Computed values

a-InGaZnO4, Zn atom (with a share of the trapped electrons; neighbours O at 1.94, 1.99 and 1.99 Å; nearest metal In at 2.58 Å; 2.2 Å from the defect) at an O vacancy with one H 2.7 Å away (charge -1; as H on metal; the missing O was bonded to 1 In and 3 Zn; the metals nearest to the vacant site are In at 1.4 Å, Zn at 2.2 Å, Zn at 2.4 Å, Zn at 3.0 Å and In at 3.2 Å) | HSE06 ΔSCF on r2SCAN geometries (remark: not checked against measurements; a learned potential made the glass; metals trap two of the electrons, and in HSE06 such forms are almost never as stable as charge +1; includes a lasting rearrangement of the glass; without the cell's charged background, about 0.2 eV higher per unit of positive charge) | core-level Zn 2p binding-energy shift (relative to its element's mean in the defect-free film): -0.58 eV
wurtzite AlN, complex formed by an Y substitutional on Al and a Zn substitutional on Al, charge -1, atom: Zn with 4 N at 2.01 to 2.02 Å, part of the defect | PBEsol ΔSCF on r2SCAN geometries (remark: such values missed their lab check, which had only other elements) | core-level Zn 2p binding-energy shift (relative to Zn on Al's site at charge -1): 0.09 eV